## bixbyite indium sesquioxide, oxygen–hydrogen defect pair (O(i)–H(i)), net spin moment: 1 μB for charge 0, 0 μB for charge -1
HSE06 + one-dimensional multiphonon theory results
remark: one charge is never the lowest (negative U); depends on where the coupling is taken; such values missed their lab check badly, and real capture can be far faster
electron capture cross-section σ_n at 300 K via direct multiphonon emission, defect charge q = 0 before capture: 1e-16 cm²
electron capture cross-section σ_n at 150 K via direct multiphonon emission, defect charge q = 0 before capture: 1.3e-16 cm²
electron capture cross-section σ_n at 450 K via direct multiphonon emission, defect charge q = 0 before capture: 8.3e-17 cm²
electron trapping coefficient at 300 K via direct multiphonon emission, trap charge state 0 prior to capture: 2.6e-09 cm³/s
E_σ for electron capture near 300 K, initial charge state q = 0: -0.01 eV

## amorphous indium gallium oxide with an atomic In:Ga ratio of 2:1, O atom (neighbours Ga at 1.84 Å (which has 4 O), Ga at 1.92 Å (4 O), In at 2.18 Å (5 O); 3.68 Å from the defect) at an O vacancy holding one H (charge +1; as H on metal; the missing O was bonded to 1 In and 2 Ga; nearest metals In at 1.6 Å, Ga at 1.9 Å, Ga at 3.2 Å, In at 3.2 Å and Ga at 3.3 Å)
HSE06 on r2SCAN geometries results
remark: such values missed their lab check; a learned potential made the glass; includes a lasting rearrangement of the glass
C_Q(¹⁷O): 5.33 MHz
EFG tensor asymmetry: 0.41

## reaction Ru(CH2CHCH2)2(cod)* → Ru(CH2CHCH2)(CH2CHCH)(cod)* + H* on Ru(0001) precovered with 7.5 NH per nm², 1.59 nm² cell, cod: 1,5-cyclooctadiene
harmonic transition-state theory on rev-vdW-DF2 results
remark: this method missed its lab check on clean surfaces' barriers; the layer has a lower arrangement that the search missed; any barrier to entering the layer is left out; may be too fast, as any rise to the separated fragments isn't counted
log10(reaction probability per collision from the gas) at 300 °C, site blocking by the layer ignored: 0.0

## orthorhombic (Pca2_1) Hf0.5Zr0.5O2(001) ferroelectric capacitor with W(110) electrodes at zero bias, 8 cation planes thick, ordered alloy, bcc W strained to fit the film, abrupt single-domain model, polarization counted from cubic fluorite, with 1/2 O removed and 1/2 N added for each outermost cation at its top interface, polarized away from the top interface
TASK on r2SCAN+rVV10 geometries results
remark: not checked against measurements
internal electric field along the film normal (positive along the polarization): 2.8 MV/cm

## titanium disilicide (space group Cmcm, orthorhombic), sulfur at an interstitial site (S(i)), alternative low-energy configuration, S coordinated to 3 Si and 2 Ti, 1.36 Å from the closest Si site of the defect-free lattice
RPBE on rescaled r2SCAN geometries results
remark: not checked against measurements
energy above the r2SCAN ground-state configuration (S coordinated by 3 Si and 2 Ti, ZPE not included): -0.02 eV

## cubic yttrium(III) oxide, vacancy–germanium defect pair (V(O)–Ge(Y)), lowest formation energy configuration for each q
HSE06 results
remark: its two charges lie on unlike sites or axes; not checked against measurements
trap level E_t − E_v (3+/1+): 2.73 eV

## reaction Rh(Me-amd)(CO)2* → Rh(CO)2* + Me-amd* on Rh(111) precovered with 23.5 B per nm², 1.57 nm² cell, Me-amd: N,N'-dimethylacetamidinate
rev-vdW-DF2 results
remark: this method missed its lab check on clean surfaces' barriers; the layer has a lower arrangement that the search missed; the surface itself rearranges; the search may have missed a lower arrangement of the layer; DFT didn't follow the whole path; it binds differently on the clean surface
transition-state destabilization relative to the clean surface, both energies referenced to the gas (positive = less stable): 0.98 eV

## silicon, nickel–zinc defect pair (Ni(i)–Zn(Si)), charge 0, spin 1, about C3v symmetry, nucleus: Zn with 4 Si at 2.26 to 2.52 Å and 1 Ni at 2.30 Å, part of the defect, 2.3 Å from the atom with the most spin
r2SCAN on HSE06 geometries results
remark: the ground state is unsure; the isotropic part lacks core polarization
isotropic part of the zinc-67 hyperfine coupling: -4.16 MHz
axial hyperfine parameter b(⁶⁷Zn) (where A∥ = a + 2b): -3.61 MHz

## Ru(chd)(CO)3 adsorbed on Ru/Si-terminated CsCl-type RuSi(110), chd: 1,3-cyclohexadiene
rev-vdW-DF2 results
shortest Ru(adsorbate)–Ru(surface) bond length: 2.93 Å
shortest interfacial C–Ru bond, adsorbate C to surface Ru: 2.00 Å
longest Ru-C bond length in the adsorbate: 2.49 Å
longest C-O bond length in the adsorbate: 1.19 Å

## gas-phase reaction CoCp(CO)2 + SiCl(OSiH3)3 → CoCl(CO)2 + Si(OSiH3)3(cyclo[CHCHCHCHCH]), second reactant: a molecular model of a chloride; surface modeled: silica
transition-state theory with Eckart tunneling on r2SCAN-D4//ωB97X-D3(BJ) results
remark: not checked against measurements; needs a change of spin, so may be far slower; another path, which needs no crossing of spins, may set the rate
log10 of the high-pressure-limit rate constant (cm³ molecule⁻¹ s⁻¹) for the triplet pathway at 100 °C: -42.0
log10 of the high-pressure-limit rate constant (cm³ molecule⁻¹ s⁻¹) for the triplet pathway at 200 °C: -36.5
log10 of the high-pressure-limit rate constant (cm³ molecule⁻¹ s⁻¹) for the triplet pathway at 300 °C: -32.9
log10 of the high-pressure-limit rate constant (cm³ molecule⁻¹ s⁻¹) for the triplet pathway at 400 °C: -30.3

## baddeleyite (zirconium oxide), gallium–carbon defect pair (Ga(Zr)–C(O)), charge 0, spin 1/2, on the O site with 3 Zr at a mean 2.09 Å, about C1 symmetry, nucleus: Zr with 7 O at 2.05 to 2.30 Å and 1 C at 2.76 Å, 2.76 Å from the atom with the most spin
HSE06 results
remark: this charge is never the stable one; the isotropic part is numerically unsure by about 3 MHz; the isotropic part lacks core polarization
a_iso(⁹¹Zr): 11.7 MHz

## polar orthorhombic (Pca21) ZrO2 with Ba on 6.25% of the cation sites and compensating vacancies on 3.12% of the O sites, (111) film at -2% biaxial strain, one quasi-random Zr30Ba2O62 cell, uniform polarization reversal with oxygen crossing the cation planes, through Pbcm
r²SCAN results
remark: not checked against measurements
transition-state energy for polarization switching, relative to the initial polar state: 106.4 meV per formula unit
energy offset of the reversed-polarization state from the starting state, without dopant migration: -2.9 meV per formula unit
P_s along c (ΔP/2): 59.7 μC cm⁻²

## transfer of one H atom from adsorbed cyclo[C(CHCH3)CHCHCHCH] to the surface, giving cyclo[C(CHCH2)CHCHCHCH]*, on the aluminum-terminated (100) facet of NiAl
harmonic transition-state theory on r2SCAN+rVV10//rev-vdW-DF2 results
remark: the same calculation in rev-vdW-DF2 missed its lab check on barriers; the barrier may be too low, as DFT didn't follow the whole path
log₁₀ of the forward rate constant k_f (s⁻¹) at 200 °C: 2.8
log₁₀ of the forward rate constant k_f (s⁻¹) at 300 °C: 4.5
log₁₀ of the forward rate constant k_f (s⁻¹) at 400 °C: 5.7
base-10 logarithm of the per-site reverse rate constant in s⁻¹ at 300 °C and unit coverages: 0.0
log10 of the reaction probability per incident gas molecule at 300 °C: 0.0

## acid hydrolysis of the Ge–O bond in Ge(OH)3-OSiH3 (a cluster model of SiGe oxide) with aqueous H3O⁺, 6 additional explicit H₂O, etchant at 1 mol L⁻¹, associative reaction path
r2SCAN-D4/SMD//B3LYP-D4 results
remark: this method missed its lab check; the change with temperature is unreliable; probably too high, as the hydronium must stay beside the bond
base-10 logarithm of the per-bond Eyring rate in s⁻¹ at 80 °C and an etchant concentration of 1 mol L⁻¹: 5.7
base-10 logarithm of the per-bond Eyring rate in s⁻¹ at 160 °C and an etchant concentration of 1 mol L⁻¹: 5.0

## gaseous GaMe2(NSi2H6), name: (disilylamido)dimethylgallium
binary-encounter-Bethe (BEB) theory on G0W0 levels//ωB97X-D3(BJ) results
remark: not checked against measurements
electron energy E_max at peak ionization cross section: 68 eV

## Al(CH3)2 on Al/Ir-terminated IrAl(110) in the presence of preadsorbed PF3 (2.9 × 10¹⁴ cm⁻²), slab cell with a surface area of 1.02 nm²
r2SCAN+rVV10//rev-vdW-DF2 results
remark: the same calculation in rev-vdW-DF2 missed its lab check on clean surfaces; a bond is so stretched that an adsorbate may be little more than its pieces
formation energy relative to Al(s), CH4(g) and H2(g): -0.57 eV
ΔE_ads relative to the clean surface (positive = weaker adsorption): 0.07 eV

## ordered GeSe0.75S0.25 (space group P-1, triclinic), substitutional lithium on the germanium site (Li(Ge)), ordered alloy, site 2i, nearest neighbors S ×1 and Se ×2, mean distance 2.53 Å, μ set to pure-element values
rev-vdW-DF2 with HSE06 band edges results
remark: not checked against measurements
formation energy with the Fermi level at midgap: -1.42 eV
q minimizing the formation energy E_f(q) at E_F = E_g/2 above the VBM: -1 e

## c-boron nitride, nickel at an interstitial site (Ni(i)), lowest-energy state along the hop path
HSE06 results
remark: a rival form or path lies close; not checked against measurements
relaxation volume for q = +2, E_F at the VBM: 14.0 Å3
defect relaxation volume in charge state +2 at E_F = E_CBM: 15.1 Å3

## gaseous H2O2, name: hydrogen peroxide
binary-encounter-Bethe (BEB) theory on G0W0 levels//ωB97X-D3(BJ) results
remark: not checked against measurements
12 eV total electron ionisation (EI) cross-section: 0.0190 Å²
15 eV total electron ionisation (EI) cross-section: 0.289 Å²
20 eV total electron ionisation (EI) cross-section: 0.964 Å²
30 eV total electron ionisation (EI) cross-section: 2.22 Å²
50 eV total electron ionisation (EI) cross-section: 3.53 Å²
70 eV total electron ionisation (EI) cross-section: 4.01 Å²

## cubic scandium(III) oxide, interstitial phosphorus (P(i)) diffusion, path: the lowest for long-range travel, charge -1
r²SCAN results
remark: not checked against measurements
diffusion barrier: 1.21 eV

## amorphous In-Ga-Zn-O (In:Ga:Zn = 1:3:6), O atom (bonded to 2 In and 2 Zn; 2.84 Å from the defect) at an O vacancy (charge 0; the missing O was bonded to 3 In and 1 Zn; nearest metals In at 2.0 Å, Zn at 2.4 Å, In at 2.5 Å, In at 2.5 Å and In at 3.0 Å)
LAK on r2SCAN geometries results
remark: such values missed their lab check; a learned potential made the glass; it may ionize in a larger cell
C_Q(¹⁷O): 3.39 MHz

## amorphous SiO2 surface model (OH coverage = 4.1 nm⁻²), band of the N-C stretch of CH3 bonded to N (mixed with the C-C stretch of CH3 bonded to C; one mode per cell) at the reacting site after the step (O)2Hf(NEtMe)2* + H2O → (O)2Hf(NEtMe)(OH)* + HNEtMe (earlier: Hf(NEtMe)4 binds at O-H and loses NEtMe as HNEtMe, then the grafted group loses NEtMe as HNEtMe to another O-H), 1.5 nm² per periodic cell
PBEsol results
remark: not checked against measurements; one small patch, and a learned potential made the glass; the product may have lower forms
infrared intensity per cell for polarization perpendicular to the surface: 4.7 km/mol

## amorphous In-Ga-Zn-O (In:Ga:Zn = 5:1:6), O atom (bonded to 1 In, 1 Ga and 1 Zn; 3.16 Å from the defect) at interstitial H (charge +1; as a hydroxyl; nearest metals Zn at 2.4 Å, Ga at 2.6 Å, Zn at 2.6 Å, Zn at 2.7 Å and In at 2.8 Å)
LAK on r2SCAN geometries results
remark: such values missed their lab check; a learned potential made the glass
C_Q(¹⁷O): 3.18 MHz

## vacuum-separated HfO2 (-111) slab containing 6 cation layers and constructed from the monoclinic structure (space group P21/c), with 2 H2O taken up on each face, doped with 1 Ti for Hf per 44 Å² cell, dopants in the second cation layer
r2SCAN+rVV10 results
remark: not checked against measurements
dopant solution energy (rutile TiO2 consumed, monoclinic HfO2 formed): 0.308 eV per Ti